Calculated properties

Calculations on monoclinic Hg₂Zn₄S₂TeSe₃ [Cm, No. 8] with optPBE-vdW (remark: doubtful: it includes the strain energy of another functional's geometry) yield an energy of formation of -0.47 eV per atom.
With BEEF-vdW, we obtain for cubic Ti₆Al₂C [Fm3̄m, No. 225] (remark: doubtful: it includes the strain energy of another functional's geometry) an energy of formation of -0.41 eV per atom.
With MACE-MPA-0 (machine-learned potential), we obtain for orthorhombic Y₃Au₄Si₄ [Immm, No. 71] an energy of formation of -0.71 eV per atom.
Calculations on monoclinic ZnHgIn₈Sb₈Se₂ [Cm, No. 8] with GGA-PBEsol yield an energy of formation of -0.11 eV per atom.